First-principles data

[r2SCAN+rVV10] MnPtAsO6 [P-31c]: formation energy = -1.32 eV atom⁻¹
[r2SCAN] Cu15 Ni2 Y2 [No. 166]: incompressibility = 138 GPa